BaEuCu$_2$Ga$_4$ (#38) was studied in r2SCAN, where its computed band gap E$_g$ equals 0.0 eV.